Simulation summary

Pd3SbTe (Pmc21, no. 26) was studied in DFT (r2SCAN), where its calculated band gap with spin-orbit coupling equals 0.00 eV.
Within r2SCAN+rVV10 shifted to the HSE06 gap, TaPdF6 (C2/m, no. 12) is found to have a refractive index at long wavelengths of 1.62, an electronic permittivity of 2.64, a refractive index at 589 nm of 1.65, a birefringence at long wavelengths of 0.025, a birefringence at 589 nm of 0.035 and a Abbe number of 34.
Within DFT (r2SCAN), Zn3CoLa (P21/m, no. 11) is found to have a magnetisation of 0.20 T and a spin polarisation at Fermi level of -11 %.
Within hybrid DFT (HSE06), Na2YCO3F3 (Pbca, no. 61) is found to have a calculated band gap of 7.4 eV.